## NaTlIn2C2 (space group P-6m2), Pb substituting for Tl, 1 in 4
optB88-vdW results
N(E) within ~0.4 eV of E$_{F}$: 0.279 states/eV per atom

## Cr3Si-type Nb$_{3}$Sb, Ge$_{\mathrm{Sb}}$ center, 1 in 8
r2SCAN results
N(E) within ~0.4 eV of E$_{F}$: 0.761 states/eV per atom

## Hf3TaNb2N6 (space group P3m1), neutral Hf vacancy (site 3 of 3), 48-atom cell
r2SCAN results
N(E) within ~0.4 eV of E$_{F}$: 0.204 states/eV per atom

## InBi (space group P4/nmm), Sn substituting for Bi, under +0.5% of biaxial strain in the (001) plane, 25% Sn
PBE results
N(E) within ~0.4 eV of E$_{F}$: 0.484 states/eV per atom